MgHg₂Te₃ (magnesium mercury telluride) (space group No. 44)
functional: HSE06
longest Hg–X distance (X = first-shell neighbor): 2.846 Å

CdZn₃Hg₂S₅Se (space group No. 8), biaxial ε_∥ = +3.6%, (001) plane
functional: HSE06
longest Hg–X distance (X = first-shell neighbor): 2.657 Å
ε_⊥ (normal to the (001) plane): -2.666 %

Ag₂HgSnS₂Se₂ (space group No. 42), biaxial ε_∥ = -1.2%, (001) plane
functional: r²SCAN
longest Hg–X distance (X = first-shell neighbor): 2.666 Å
ε_⊥ (normal to the (001) plane): 1.727 %

Cd₂MgHg₂ZnS₆ (space group No. 8), biaxial ε_∥ = -2%, (001) plane
functional: r²SCAN
longest Hg–X distance (X = first-shell neighbor): 2.569 Å
ε_⊥ (normal to the (001) plane): 2.324 %

Hg₃ZnTe₄ (mercury zinc telluride) (space group No. 38), 4 GPa
functional: r²SCAN
longest Hg–X distance (X = first-shell neighbor): 2.772 Å
relative volume change: -7.714 %

Zn₂CdHgS₃Se (space group No. 38)
functional: HSE06
longest Hg–X distance (X = first-shell neighbor): 2.571 Å

Zn₃HgW₂O₈ (zinc mercury tungsten oxide) (space group No. 1), +2.4% strain applied along the [001] axis
functional: r²SCAN
longest Hg–X distance (X = first-shell neighbor): 2.430 Å
average strain perpendicular to the loading direction: -0.568 %

Cd2HgSe3 (space group Cc), +1.5% biaxial strain in the (001) plane
functional: r²SCAN
longest Hg–X distance (X = first-shell neighbor): 2.698 Å
ε_⊥ (normal to the (001) plane): -1.348 %

Hg4CdSe2Te3 (space group Imm2), +0.5% biaxial strain in the (010) plane
functional: r²SCAN
longest Hg–X distance (X = first-shell neighbor): 2.839 Å
ε_⊥ (normal to the (010) plane): -0.493 %

MgHg₄STe₄ (space group No. 44)
functional: r²SCAN
longest Hg–X distance (X = first-shell neighbor): 2.845 Å

Mg₂Cd₂HgTe₅ (magnesium cadmium mercury telluride) (space group No. 44), biaxial ε_∥ = +1.6%, (100) plane
functional: r²SCAN
longest Hg–X distance (X = first-shell neighbor): 2.873 Å
ε_⊥ (normal to the (100) plane): -1.378 %

cinnabar (HgS) (space group P3221), -4.5% biaxial strain in the (10-10) plane, other dimensions held
functional: r2SCAN+D3(BJ)
remark: doubtful: two programs disagree under rev-vdW-DF2
longest Hg–X distance (X = first-shell neighbor): 2.408 Å

Cd₂HgZnSe₃S (space group No. 25)
functional: HSE06
longest Hg–X distance (X = first-shell neighbor): 2.659 Å

Cd2HgS2Te (space group Imm2), -1.5% biaxial strain in the (010) plane
functional: HSE06
longest Hg–X distance (X = first-shell neighbor): 2.781 Å
ε_⊥ (normal to the (010) plane): 1.438 %

HgZnSe2 (space group Cm), at 4 GPa
functional: r²SCAN
longest Hg–X distance (X = first-shell neighbor): 2.622 Å
relative volume change: -5.949 %

C₂HgN₂S₂ (space group No. 12), 0.5 GPa
functional: HSE06+D3
longest Hg–X distance (X = first-shell neighbor): 2.740 Å
relative volume change: -4.226 %